LAK run on rock salt lithium bromide finished: TO phonon frequency at Γ = 126 cm⁻¹ [observed: zone-centre TO phonon 170.9 cm⁻¹ (300 K)]
r²SCAN0 run on LiI (Fm-3m) finished: TO phonon frequency at Γ = 123 cm⁻¹ [observed: zone-centre TO phonon 144 cm⁻¹ (NaCl structure)]